* F2 adsorbate on the Ti-terminated face of bare TiN(111), coverage 1.08 per nm², reacted: split into 2 × F (on Ti), 1 F-F bond opened: RPBE (remark: the slab's magnetism is unchecked) shortest bond from adsorbate F to surface Ti 2.16 Å